When orthorhombic VTe5 (Cmcm, no. 63) is calculated with r2SCAN+rVV10, the elastic constant C11 is 78.3 GPa, the elastic constant C12 is 6.8 GPa, the elastic constant C13 is 27.1 GPa, the elastic constant C22 is 29.7 GPa, the elastic constant C23 is 5.6 GPa and the elastic constant C33 is 77.8 GPa.
We ran r2SCAN shifted to the HSE06 gap on hexagonal FeCm4OS6 (P6_3mc, no. 186) and found that its ordinary index n_o at 589 nm (E ⊥ c) is 2.64 and its refractive index along the c axis at 589 nm is 2.85.
When BaHg (Pm-3m) is calculated with r²SCAN, the elastic constant C11 is 44.2 GPa, the elastic constant C12 is 18.2 GPa and the elastic constant C44 is 16.0 GPa.
We ran r²SCAN on tetragonal Sn3PdRh4Sr2 (P-4m2, no. 115) and found that its imaginary part of the dielectric constant due to interband transitions at 3 eV is 10 and its imaginary part of the dielectric constant due to interband transitions at 5 eV is 4.0.
When orthorhombic Al3La2Si (Pmm2, no. 25) is calculated with r²SCAN, the imaginary part of the dielectric constant due to interband transitions at 3 eV is 15 and the imaginary part of the dielectric constant due to interband transitions at 5 eV is 9.2.
We ran r²SCAN on Zr6CuZn (Pm-3) and found that its imaginary part of the dielectric constant due to interband transitions at 0.5 eV is 72, its imaginary part of the dielectric constant due to interband transitions at 0.75 eV is 71, its imaginary part of the dielectric constant due to interband transitions at 1 eV is 48, its imaginary part of the dielectric constant due to interband transitions at 1.25 eV is 47, its imaginary part of the dielectric constant due to interband transitions at 1.5 eV is 44 and its imaginary part of the dielectric constant due to interband transitions at 2 eV is 24.
We ran r²SCAN on rhombohedral Y3Na4AsS8 (R-3m, no. 166) and found that its E above hull is 44 meV atom⁻¹, its energy of cohesion is 4.44 eV per atom and its theoretical density is 3.24 g/cm3.
When orthorhombic ordered Au7Sn0.5Ge0.5 (Amm2, no. 38) is calculated with r²SCAN, the formation energy from the elements is 0.0 eV per atom.